Calculated properties

Crystal & Space group & Case & Theory & Remark & Result \\
\hline
rh-indium oxide & - & - & r²SCAN+rVV10 & - & net magnetic moment μ 0.00 μ_B/atom \\
Ba$_4$Zn$_4$Ge$_{19}$ & R3c, No. 161 & (12$\bar{3}$2) face & r2SCAN & may be polar & surface energy 0.78 J/m2 \\